A N_{i}^{0} center in Mo4C3Si [Pmm2] (calculated in a cell of 32 atoms) was studied in r²SCAN, where its maximum atomic displacement in the host lattice equals 0.676 Å.
the SrMgPd4Sn2 (11-20) surface [R-3m] (9.0 Å thick film) was studied in HSE (remark: doubtful), where its D(E) averaged from about 0.2 eV below to about 0.2 eV above E_F equals 0.341 states/eV per atom.
Na3Sr3La3O2F16 [P1] (short dopant–dopant distance) was studied in PET-OMat-S (machine-learned potential), where its defect pairing energy (negative when pairing is favourable) equals -1.914 eV.
SrAgVTe3 [P2_1/m] was studied in r²SCAN+D3(BJ), where its D(E) averaged from about 0.4 eV below to about 0.4 eV above E_F equals 0.502 states/eV per atom, its near-E_F spin polarization equals 76.12 % and its max. atomic spin moment m_s equals 2.419 Bohr magnetons.
Within HISS, the (010) surface of CdSn5Se6 [C2/m] (6.3 Å film) is found to have a computed E_gap of 0.00 eV.
VCr5W2 [C2] was studied in RPA@r²SCAN, where its energy of mixing ΔE_mix (reference states: V3W and Cr3W, both in space group Immm) equals -39.97 meV/atom.
A V_{Pt}^{0} center in LaPtGe2 [P2_1/m] (calculated in a cell of 32 atoms) was studied in GGA-PBEsol, where its D(E) averaged from about 0.4 eV below to about 0.4 eV above E_F equals 0.425 states/eV per atom.
Hf2PdCu [P4/mmm] was studied in GAM, where its D(E) averaged from about 0.4 eV below to about 0.4 eV above E_F equals 0.972 states/eV per atom.
NbSeSI2 [P-1] was studied in HSE06+D3, where its mean atomic volume equals 29.9 Å3/atom.
Within SCAN+rVV10, S substituting for O in SrIn2O4 [Fd-3m] (1 in 16) (remark: doubtful: it includes the strain energy of another functional's geometry) is found to have a substitutional energy of 2.04 eV.
The (101) surface of Pd2Au2Al [I4/mmm] (8.6 Å film) was studied in HISS, where its work function Φ equals 4.49 eV.
the KNaPdS2 (010) surface [Cmc2_1] (22.0 Å thick film) was studied in LDA, where its ionisation energy equals 3.83 eV.
Within GGA-PBEsol, the Ag2SnSTe2 (100) surface [Cmc2_1] (13.2 Å thick film) is found to have a specific surface energy of 0.14 J m-2.
Within r²SCAN+SOC, a neutral V-on-Ta antisite in TaVAl [Imma] (36-atom cell, from the pure elements) (remark: doubtful: it includes the strain energy of another functional's geometry) is found to have a formation enthalpy of 0.84 eV.
Within r²SCAN, Pb substituting for Al in Rh5Al [Cmmm] (1 in 6) is found to have a D(E) averaged from about 0.4 eV below to about 0.4 eV above E_F of 1.089 states/eV per atom.
Within GGA-PBEsol, Sb substituting for Si (next to 4 Hf and 4 Si) in HfSi2 [C2/c] (1 in 20) is found to have a substitutional energy of 1.19 eV.
Within HSE, the YCu4Zn2 (100) surface [I4/mmm] (9.5 Å thick film) (remark: doubtful: it includes the strain energy of another functional's geometry) is found to have a specific surface energy of 1.37 J m-2.
An O_{C} center (site 1 of 2) in Ti5C3P2 [R-3m] (1 of 12 replaced) was studied in HSE, where its D(E) averaged from about 0.4 eV below to about 0.4 eV above E_F equals 0.302 states/eV per atom.
Within GGA-PBEsol, a V_{Cu}^{0} center (site 2 of 2) in copper germanium selenide [P31m] (calculated in a cell of 36 atoms) is found to have a D(E) averaged from about 0.4 eV below to about 0.4 eV above E_F of 0.437 states/eV per atom.
Mo2S3Te [Pmc21] was studied in HSE, where its computed E_gap equals 1.22 eV.
A P_{N} center in Y3NO3 [R-3m] (1 of 4 replaced) was studied in HSE, where its computed maximum gap around the Fermi energy equals 2.650 eV and its computed gap between the highest occupied and lowest unoccupied levels equals 2.650 eV.
Within GGA-PBEsol, the hcp calcium (0001) surface (19.2 Å thick film) is found to have a work function Φ of 3.07 eV. In experiments on Ca (Fm-3m), the work function is 2.8 eV (average of many determinations).
A Pd_{Ir} center in LiSr3IrO6 [R-3c] (1 of 4 replaced) was studied in LDA, where its D(E) averaged from about 0.4 eV below to about 0.4 eV above E_F equals 0.382 states/eV per atom, its near-E_F spin polarization equals -24.25 %, its total spin moment m_s of the cell equals 4.864 Bohr magnetons and its max. atomic spin moment m_s equals 1.107 Bohr magnetons.
Within r²SCAN, Ti3MoCo2Si3 [Amm2] is found to have a cell length a of 3.446 Å, a b-axis lattice constant of 10.77 Å, a cell length c of 6.540 Å, a mass density of 6.046 g/cc, a nearest-neighbor distance averaged over all atoms of 2.410 Å and a shortest interatomic distance of 2.278 Å.